Computed values

We ran r2SCAN+rVV10 on S$_4$Se$_2$W$_3$ (Cm, #8) and found that its orientationally averaged effective hole mass (harmonic average) is 0.650 m₀. When BS$_4$V (I$\bar{4}$, #82) is calculated with PBEsol (remark: doubtful), the orientationally averaged effective hole mass (harmonic average) is 1.204 m₀. When W2Se3S (Cm) is calculated with LDA, the orientationally averaged effective hole mass (harmonic average) is 0.821 m₀. When GaInS$_2$ (Pmn2$_1$, #31) is calculated with PBE, the orientationally averaged effective hole mass (harmonic average) is 0.487 m₀.